| Compound | Symmetry | Method | Density of electronic states g(E) within roughly 0.2 eV on either side of the Fermi level [states/eV per atom] | Fermi velocity averaged over the Fermi surface [10⁵ m/s] | Modulus of rigidity (Hill average) [GPa] | Young's modulus (Voigt–Reuss–Hill average) [GPa] | Single-crystal elastic constant C11 [GPa] | Single-crystal elastic constant C12 [GPa] |
|---|---|---|---|---|---|---|---|---|
| NiIn2 | Fm-3m | AM05 | 0.452 | 9.475 | 37.94 | 99.82 | 150.9 | 59.72 |